1. film of CrSBr(001) on hexagonal MoTe2(0001): r2SCAN+rVV10 W_sep 0.221 J/m², shortest film–substrate distance 3.70 Å, interfacial dipole energy 0.450 eV
2. film of VNi3(001) on CdCN2(01-12): r2SCAN+rVV10 (remark: this method failed a lab check: work of separation) W_sep 2.08 J/m²